crystal & method & remark & formation energy of the neutral defect under Mo-rich conditions, with P from black P [eV] & formation energy of the neutral defect under S-rich conditions, with P from black P [eV] \\
\hline
P substitutional at the Mo site of freestanding single-layer 2H-MoS$_{2}$ & r2SCAN+rVV10 & a lower bound, as the guest's own compounds aren't counted; not checked against measurements & 5.34 & 2.57 \\